Simulation summary

According to DFT (LDA), In₂GaP₃ [Imm2] (+0.75% uniaxial strain along [100]) has a longest P–X distance (X = first-shell neighbor) of 2.526 Å and a mean strain normal to the load axis of -0.198 %.
At the DFT-PBEsol level, In₂Ga₂P₃Sb [Amm2] (+3% biaxial strain in the (010) plane) shows a longest P–X distance (X = first-shell neighbor) of 2.641 Å and a (010) out-of-plane strain of -1.711 %.
At the DFT-PBEsol level, B₅NP₄ [Cm] (-1% uniaxial strain along [010]) shows a longest P–X distance (X = first-shell neighbor) of 2.000 Å and a mean strain normal to the load axis of 0.122 %.
According to r2SCAN+D3(BJ), AlB2N2P [Cm] (-1% biaxial strain in the (001) plane) has a longest P–X distance (X = first-shell neighbor) of 2.026 Å and a (001) out-of-plane strain of 0.390 %.
According to DFT (LDA), GaAl₅P₃Sb₃ [Cm] (+1% uniaxial strain along [010]) has a longest P–X distance (X = first-shell neighbor) of 2.464 Å and a mean strain normal to the load axis of -0.249 %.
According to DFT-PBEsol, Ga6PAs2Sb3 [Pm] (+0.5% uniaxial strain along [010]) has a longest P–X distance (X = first-shell neighbor) of 2.471 Å.
At the rev-vdW-DF2 level, Cr2PBr2I [Pmm2] shows a longest P–X distance (X = first-shell neighbor) of 2.336 Å.
According to DFT-PBE, AlGa₂P₃O₁₂ [C2] (+1% uniaxial strain along [010]) has a longest P–X distance (X = first-shell neighbor) of 1.548 Å and a mean strain normal to the load axis of -0.185 %.